Simulation summary

Q: What does HSE06 give for Al6Ga2Ir in #189?
A: The V/N is 17 Å³/atom.

Q: What does PBEsol give for SnInO3 in #162 (remark: doubtful)?
A: The static k value is 12.

Task: estimate the r2SCAN+rVV10 result for ZnSnSSe in P63mc (+1% biaxial strain in the (0001) plane).
Answer: unit-cell edge length a 3.965 Å, c-axis length 15.56 Å, ρ 4.626 g/cm3, average nearest-neighbor distance 2.498 Å, shortest Sn–neighbor distance in the first coordination shell 2.626 Å and first-shell Sn bond distance (max.) 2.794 Å

Task: estimate the MACE-MPA-0 (machine-learned potential) result for Sn2Mn2Ba in #139.
Answer: V/N 26 Å³/atom

Task: estimate the rev-vdW-DF2 result for ZrHfO4 in #115 (+2.4% biaxial strain in the (001) plane).
Answer: V/N 12 Å³/atom

Q: What does PBEsol give for V2CO in #194?
A: The V/N is 9 Å³/atom.

Task: estimate the SOGGA result for HoSCl in Pmmn (at 2 GPa).
Answer: total magnetic moment per atom 1.3 μB per atom

Q: What does MACE-MPA-0 (machine-learned potential) give for NpCuNO in P4/nmm?
A: The V/N is 12 Å³/atom.

Task: estimate the HSE06+D3(BJ) result for BiInSb2S3Te3 in #6.
Answer: median optical excitation energy 2.678 eV

Q: What does PET-MAD-S 1.6 (machine-learned potential) give for Pb3SSe2 in #164 (-1.5% biaxial strain in the (0001) plane)?
A: The lowest optical phonon frequency at Γ (imaginary shown as negative) is 41.14 cm-1.

Q: What does MACE-MPA-0 (machine-learned potential) give for GaInSc4N2 in #187 (remark: without LO-TO splitting)?
A: The highest Γ-point phonon frequency is 414 cm-1.

Task: estimate the r2SCAN+rVV10 result for Zr3HfSe2Te6 in P2/m.
Answer: V/N 30 Å³/atom